DFT results

Task: estimate the r2SCAN+rVV10 result for the band of the Si-O stretch of OH bonded to Si (mixed with the motion of the slab's own bonds; the lower in wavenumber of 2 such; one mode per cell) on α-quartz SiO2(0001) with 9.7 geminal silanols per nm² (supercell cross-section 1.4 nm²).
Answer: bond length averaged over the stretching bonds 1.637 angstrom and Cartesian harmonic force constant k coupling the two atoms along their bond 24.8 eV/Å²

Task: estimate the PBEsol result for the band of the antisymmetric C-H stretch of CH3 bonded to Si (18 modes per cell) on Si(111), with one CH3 on each top Si atom (1.2 nm² cell).
Answer: bond length averaged over the stretching bonds 1.103 angstrom